Computed values

1. isolated slab of 6 cation layers cleaved from bulk brookite TiO2 parallel to (100), Miller indices referred to a 9.2 × 5.4 × 5.1 Å cell, 3 H2O adsorbed per 28 Å² surface cell on each side: one-shot HSE06 on r2SCAN+rVV10 orbitals and geometries (remark: not checked against measurements; some molecules are loosely bound and turn easily; sensitive to the arrangement of H; one-shot gaps come out too wide in this compound; the k-mesh can miss a band edge) average electron affinity (EA) of the top and bottom surfaces 3.38 eV, computed band gap E_g (counting any surface states) 4.23 eV
2. N on O's site in amorphous In-Ga oxide (In:Ga = 2:1), at an O site originally bonded to Ga at 1.90 Å, In at 2.03 Å, In at 2.18 Å: HSE (remark: a learned potential made the glass; not checked against measurements, and a related check on crystals missed; the RPA puts such levels lower in energy; one site in one model) trap depth E_c − E_t (+1/-1) 0.09 eV
3. layered Ruddlesden-Popper perovskite Ca2SnO4, stress-free, space group Pbca, the ideal Ruddlesden-Popper cell's axes a ≤ b, single domain at 0 K and fixed strain: LDA (remark: not checked against measurements) b-axis large-signal dielectric constant κ for a ±1 MV/cm field swing 13.2, electric-field-induced polarisation in the b direction under 1 MV/cm 1.08 μC/cm2, energy-storage density W at E = 1 MV/cm (E ∥ b) 0.54 J/cm³
4. iridium monosilicide (space group Pnma), randomly distributed Si vacancies, c = 3.0/100 per lattice site, or 6% relative to Si sites only, static ions, directional average: LDA + Kubo-Greenwood on PBEsol geometries (remark: not checked against measurements; part may come from the host's own distortion; a cell changed shape, which a film might not allow) residual resistivity ρ_0 188 μΩ-cm, concentration-normalised residual resistivity of the defects 63 μΩ cm per % of sites
5. AlFI2(ads) → AlI2(ads) + F(ads) on Al-terminated Al3Ti(110): r2SCAN+rVV10//rev-vdW-DF2 (remark: this method puts whole depositions too far uphill) reaction energy at infinite separation of the adsorbed species 0.40 eV
6. hafnium(IV) oxide (space group Pca2_1), substitutional fluorine impurity at the oxygen site (F_O), on O bonded to 3 Hf at 2.10 Å on average, magnetization 1 μB per cell at charge 0 and 0 μB per cell at charge -1, not the lowest-energy form at charge 0: HISS (remark: one charge is never the lowest (negative U); such values missed their lab check) vertical photoionisation energy for electron release from charge state -1 2.33 eV, vertical PL energy, valence band hole captured by the defect at q = -1 4.64 eV
7. Ta2Si (space group I4/mcm), Si on Ta's site paired with one Ta vacancy: r²SCAN (remark: not checked against measurements; a lower path may exist) pressure derivative of the migration enthalpy, ∂H_m/∂p, for hops along c 0.7 Å³, attempt frequency ν* along the c axis (Vineyard) 26 THz, unstable-mode frequency (magnitude) at the saddle point for diffusion along [001] 2.2 THz
8. surface reaction SiBr4(a) → SiBr3(a) + Br(a) on the Si termination of HfSi(210) (unit cell axes b < c < a): harmonic transition-state theory on r2SCAN+rVV10//rev-vdW-DF2 (remark: the same calculation in rev-vdW-DF2 missed its lab check on barriers) log10 of the forward rate coefficient in s⁻¹ at 200 °C 10.6, log10 of the forward rate coefficient in s⁻¹ at 300 °C 11.0, log10 of the forward rate coefficient in s⁻¹ at 400 °C 11.2, 300 °C reverse rate constant per site at unit coverages, log10(k/s⁻¹) -10.8, log10 of the reaction probability per incident gas molecule at 300 °C 0.0